First-principles data

Crystal; Case; Theory; Remark; Isotropic component of the boron-11 hyperfine interaction [MHz]; Axial part b of the boron-11 hyperfine tensor (where A∥ = a + 2b) [MHz]; ¹¹B nuclear quadrupole coupling eQV_zz/h [MHz]; Local spin population from Voronoi analysis [electrons]
hexagonal BN; oxygen–silicon defect pair (O_N–Si_B), at the measured lattice, charge -1, spin 1/2, about C1 symmetry, nucleus: B with 3 N at 1.52 to 1.53 Å, 2.16 Å from the atom with the most spin; PBEsol on HSE06 geometries; this charge is never the stable one; 53.6; 7.88; 0.55; 0.117